Simulation summary

dissociation of adsorbed Ir(CH2CHCH2)3 into adsorbed Ir(CH2CHCH2)2(CH2CCH2) and H on CH3C-precovered Ir(111) (5.0 CH3C per nm²), 1.61 nm² surface supercell
functional: harmonic transition-state theory on r²SCAN+rVV10//rev-vdW-DF2
remark: the same calculation in rev-vdW-DF2 missed its lab check on clean surfaces' barriers; the barrier may be too low, as DFT didn't follow the whole path; any barrier to entering the layer is left out
log10 of the reactive sticking probability at 300 °C, assuming no blocking by the layer: 0.0

H-H bond scission in adsorbed H2 to give 2 H* on Ru(10-15) precovered by 14.8 H nm⁻², 1.35 nm² surface supercell
functional: harmonic transition-state theory on r²SCAN+rVV10//rev-vdW-DF2
remark: the same calculation in rev-vdW-DF2 missed its lab check on clean surfaces' barriers; the layer has a lower arrangement that the search missed
log10 of the reactive sticking probability at 300 °C, assuming no blocking by the layer: 0.0

scission of Si3H8* into SiH3SiH2* and SiH3* on Si-terminated WSi2 (112) in its tetragonal form, precovered with 6.4 Br atoms per nm², 1.24 nm² surface supercell
functional: harmonic transition-state theory on r²SCAN+rVV10//rev-vdW-DF2
remark: the same calculation in rev-vdW-DF2 missed its lab check on clean surfaces' barriers; the layer has a lower arrangement that the search missed; the surface itself rearranges; the layer rearranges into a higher form than its reference, and a lower one may exist; DFT didn't follow the whole path
log10 of the reactive sticking probability at 300 °C, assuming no blocking by the layer: -17.3

elementary step MoO2Cl2* → MoO2Cl* + Cl* on B-covered Mo(321) with 16.2 preadsorbed B atoms per nm², 1.11 nm² surface supercell
functional: harmonic transition-state theory on r²SCAN+rVV10//rev-vdW-DF2
remark: the same calculation in rev-vdW-DF2 missed its lab check on clean surfaces' barriers; the barrier may be far too high, as the path may not begin at the reactant's lowest pose; the search may have missed a lower arrangement of the layer; may be too fast, as any rise to the separated fragments isn't counted
log10 of the reaction probability per incident gas molecule at 300 °C: 0.0

reaction Ni(CH2CHCH2)(Cp)* → Ni(cyclo[CCHCHCHCH])(CH2CHCH2)* + H* on Ni/Si-terminated NiSi(111) precovered with 4.3 I per nm², 1.16 nm² surface supercell
functional: harmonic transition-state theory on rev-vdW-DF2
remark: this method missed its lab check on clean surfaces' barriers; the barrier may be too high, as the path starts above the reactants' lowest state; the layer rearranges into a higher form than its reference, and a lower one may exist; any barrier to entering the layer is left out; may be too fast, as any rise to the separated fragments isn't counted
log10 of the reactive sticking probability at 300 °C, assuming no blocking by the layer: -4.8

the reaction Rh(CH2CHCHCH2)(Cp)* → Rh(cyclo[CCHCHCHCH])(CH2CHCHCH2)* + H* on Rh(111) precovered with 10.2 O per nm², 1.57 nm² cell
functional: harmonic transition-state theory on r²SCAN+rVV10//rev-vdW-DF2
remark: the same calculation in rev-vdW-DF2 missed its lab check on clean surfaces' barriers; only an estimate, as no saddle converged; the slab's lower magnetic state isn't used; may be too fast, as any rise to the separated fragments isn't counted
log10 of the reactive sticking probability at 300 °C, assuming no blocking by the layer: 0.0

the reaction Ti(CH3)Cl3* → Ti(CH2)Cl3* + H* on Al-terminated Al3Ti(110) precovered with 17.1 H per nm², 1.4 nm² cell
functional: harmonic transition-state theory on RPBE//rev-vdW-DF2
remark: the search may have missed a lower arrangement of the layer; a lower path may have been missed; any barrier to entering the layer is left out; may be too fast, as any rise to the separated fragments isn't counted
log10 of the reactive sticking probability at 300 °C, assuming no blocking by the layer: -16.7

TaBr5* → TaBr4* + Br* on H-precovered, Si-terminated TaSi2(10-12) (13.8 H/nm²), 1.53 nm² surface supercell
functional: harmonic transition-state theory on optB88-vdW//rev-vdW-DF2
remark: the same calculation in rev-vdW-DF2 missed its lab check on clean surfaces' barriers; any barrier to entering the layer is left out; may be too fast, as any rise to the separated fragments isn't counted
log10 of the reactive sticking probability at 300 °C, assuming no blocking by the layer: -0.8

reaction Ru(chd)(CO)3* → Ru(cyclo[CH2CHCHCHCHCH])(CO)3* + H* on Al-terminated RuAl(100) precovered with 1.2 chd per nm², 1.61 nm² cell, chd: 1,3-cyclohexadiene
functional: harmonic transition-state theory on RPBE//rev-vdW-DF2
remark: any barrier to entering the layer is left out; may be too fast, as any rise to the separated fragments isn't counted
log10 of the reactive sticking probability at 300 °C, assuming no blocking by the layer: -20.8

HI* → H* + I* on Si-terminated tetragonal MoSi2(112) with 6.5 I/nm² precoverage, 1.24 nm² surface supercell
functional: harmonic transition-state theory on optB88-vdW//rev-vdW-DF2
remark: the same calculation in rev-vdW-DF2 missed its lab check on clean surfaces' barriers; the layer has a lower arrangement that the search missed; the surface itself rearranges
log10 of the reactive sticking probability at 300 °C, assuming no blocking by the layer: -2.5

Si2H6* → 2 SiH3* on Cl-precovered, Si-terminated NbSi2(10-12) (9.1 Cl nm⁻²), 1.53 nm² surface supercell
functional: harmonic transition-state theory on rev-vdW-DF2
remark: this method missed its lab check on clean surfaces' barriers; the layer has a lower arrangement that the search missed; the surface itself rearranges; counts from the reactant's rearranged layer; the top may be too high, as its layer is in a higher form than the reactant's; the search may have missed a lower arrangement of the layer; may include a further rebuilding of the surface; getting through the layer probably has a higher barrier; only an estimate, as no saddle converged
log10 of the reactive sticking probability at 300 °C, assuming no blocking by the layer: -14.9

reaction Cu(iPr-amd)* → Cu(CH3CH(CH2)NC(CH3)NCH(CH3)CH3)* + H* on Al-terminated θ-CuAl2(001) precovered with 16.4 H per nm², 1.83 nm² cell, iPr-amd: N,N'-diisopropylacetamidinate
functional: harmonic transition-state theory on RPBE//rev-vdW-DF2
remark: the surface itself rearranges; the layer rearranges into a higher form than its reference, and a lower one may exist; may include a further rebuilding of the surface; any barrier to entering the layer is left out; may be too fast, as any rise to the separated fragments isn't counted
log10 of the reactive sticking probability at 300 °C, assuming no blocking by the layer: -6.2

reaction NiCp(NO)* → Ni(Cp)* + NO* on Si-terminated NiSi2(111) precovered with 7.8 Cl per nm², 1.15 nm² surface supercell
functional: harmonic transition-state theory on optB88-vdW//rev-vdW-DF2
remark: the same calculation in rev-vdW-DF2 missed its lab check on clean surfaces' barriers; the surface itself rearranges; the layer rearranges into a higher form than its reference, and a lower one may exist; any barrier to entering the layer is left out; only an estimate, as no saddle converged; may be too fast, as any rise to the separated fragments isn't counted
log10 of the reactive sticking probability at 300 °C, assuming no blocking by the layer: -9.1

the reaction CoCp(CO)2* → Co(cyclo[CCHCHCHCH])(CO)2* + H* on Co/Si-terminated CoSi(100) precovered with 20.5 Co per nm², 1.56 nm² cell
functional: harmonic transition-state theory on r²SCAN+rVV10//rev-vdW-DF2
remark: the same calculation in rev-vdW-DF2 missed its lab check on clean surfaces' barriers; the energy of spin polarization is rev-vdW-DF2's; the slab's lower magnetic state isn't used; may be too fast, as any rise to the separated fragments isn't counted
log10 of the reaction probability per incident gas molecule at 300 °C: 0.0

the reaction Co(CO)3(NO)* → Co(CO)2(NO)* + CO* on Si-terminated CoSi2(111) precovered with 5.4 Co per nm², 1.12 nm² cell
functional: harmonic transition-state theory on RPBE//rev-vdW-DF2
remark: no saddle was found on the path; may be too fast, as any rise to the separated fragments isn't counted
log10 of the reaction probability per incident gas molecule at 300 °C: 0.0

reaction Al(CH3)3* → Al(CH3)2* + CH3* on Al/Ni-terminated NiAl(110) precovered with 1.2 dmap per nm², 1.64 nm² cell, dmap: 1-dimethylamino-2-propoxide
functional: harmonic transition-state theory on RPBE//rev-vdW-DF2
remark: counts from the reactant's rearranged layer; the top may be too high, as its layer is in a higher form than the reactant's; the search may have missed a lower arrangement of the layer; may be too fast, as any rise to the separated fragments isn't counted
log10 of the reactive sticking probability at 300 °C, assuming no blocking by the layer: -11.5